Calculated properties

When gaseous Hf(iPr)(NMe2)3 (name: tris(dimethylamido)(isopropyl)hafnium) is calculated with binary-encounter-Bethe (BEB) theory on G0W0 levels//ωB97X-D3(BJ) (remark: not checked against measurements), the maximum total EI cross section is 41.3 Å² and the E(σ_max) for electron-impact ionization is 71 eV. We ran binary-encounter-Bethe (BEB) theory on G0W0 levels//ωB97X-D3(BJ) on gaseous SeF5 (name: selenium pentafluoride) (remark: this method missed its lab check) and found that its maximum total EI cross section is 8.85 Å². When gaseous TaBr4 (name: tantalum tetrabromide) is calculated with binary-encounter-Bethe (BEB) theory on G0W0 levels//ωB97X-D3(BJ) (remark: not checked against measurements), the maximum total EI cross section is 21.8 Å² and the E(σ_max) for electron-impact ionization is 61 eV. We ran binary-encounter-Bethe (BEB) theory on Hartree-Fock orbitals with an ωB97M-V threshold on gaseous Zn(tBu) (name: (tert-butyl)zinc) (remark: this method missed its lab check) and found that its maximum total EI cross section is 14.2 Å². We ran binary-encounter-Bethe (BEB) theory on Hartree-Fock orbitals with an ωB97M-V threshold on gaseous GeMe(NH2)2 (name: diamido(methyl)germanium) (remark: this method missed its lab check) and found that its maximum total EI cross section is 11.6 Å². When gaseous Zn(OAc) (name: (acetato)zinc) is calculated with binary-encounter-Bethe (BEB) theory on Hartree-Fock orbitals with an ωB97M-V threshold (remark: this method missed its lab check), the maximum total EI cross section is 9.57 Å². We ran binary-encounter-Bethe (BEB) theory on Hartree-Fock orbitals with an ωB97M-V threshold on gaseous Sn(iPr)(NMe2)3 (name: tris(dimethylamido)(isopropyl)tin) (remark: this method missed its lab check) and found that its maximum total EI cross section is 35.5 Å². We ran binary-encounter-Bethe (BEB) theory on G0W0 levels//ωB97X-D3(BJ) on gaseous InMe3(OH2) (name: aquatrimethylindium) (remark: this method missed its lab check) and found that its maximum total EI cross section is 17.5 Å². When gaseous Zn(MeCp) (name: (methylcyclopentadienyl)zinc) is calculated with binary-encounter-Bethe (BEB) theory on G0W0 levels//ωB97X-D3(BJ) (remark: this method missed its lab check), the maximum total EI cross section is 18.0 Å². We ran binary-encounter-Bethe (BEB) theory on Hartree-Fock orbitals with an ωB97M-V threshold on gaseous BMe3(PH3) (name: trimethyl(phosphine)boron) (remark: this method missed its lab check) and found that its maximum total EI cross section is 16.3 Å². We ran binary-encounter-Bethe (BEB) theory on G0W0 levels//ωB97X-D3(BJ) on gaseous Rh(allyl)(CO)3 (name: (allyl)tricarbonylrhodium) (remark: not checked against measurements) and found that its maximum total EI cross section is 23.4 Å² and its E(σ_max) for electron-impact ionization is 82 eV. When gaseous CoCl2(thf) (name: dichloro(tetrahydrofuran)cobalt) is calculated with binary-encounter-Bethe (BEB) theory on G0W0 levels//ωB97X-D3(BJ) (remark: not checked against measurements), the maximum total EI cross section is 21.6 Å² and the E(σ_max) for electron-impact ionization is 82 eV. We ran binary-encounter-Bethe (BEB) theory on Hartree-Fock orbitals with an ωB97M-V threshold on gaseous SnH3Me (name: trihydrido(methyl)tin) (remark: this method missed its lab check) and found that its maximum total EI cross section is 8.21 Å². When gaseous SFBr (name: bromofluorosulfur) is calculated with binary-encounter-Bethe (BEB) theory on Hartree-Fock orbitals with an ωB97M-V threshold (remark: this method missed its lab check), the maximum total EI cross section is 7.78 Å². When gaseous SnF(OH)3 (name: fluorotrihydroxotin) is calculated with binary-encounter-Bethe (BEB) theory on Hartree-Fock orbitals with an ωB97M-V threshold (remark: this method missed its lab check), the maximum total EI cross section is 8.78 Å². We ran binary-encounter-Bethe (BEB) theory on Hartree-Fock orbitals with an ωB97M-V threshold on gaseous AlMeCl2 (name: dichloro(methyl)aluminium) (remark: this method missed its lab check) and found that its maximum total EI cross section is 11.6 Å².